Simulation summary

B3LYP-D4/C-PCM predicts that the second TS in the aqueous Ti-O bond-breaking reaction between H2SO4 and the Ti(OH)3-OTi(OH)3 cluster model of TiO2 (3 further explicit waters, etchant at 1 mol/L, its parts already together, a path on which the metal first binds the new group; at this point: H transfer) has a Ti-O distance (bond to the leaving group) of 1.959 Å and a magnitude of the imaginary frequency of 736 cm-1.
B3LYP-D4/C-PCM predicts that intermediate 2 of Ti-O bond cleavage of Ti(OH)F2-OTi(OH)3, a cluster model of TiO2, by H2O2 in water with the O-O bond of H2O2 kept intact (3 further explicit waters, etchant at 1 mol/L, a path on which the metal first binds the new group; at this point: with the bond whole and a new group other than water on the metal) has a Ti-O distance (bond to the leaving group) of 1.885 Å.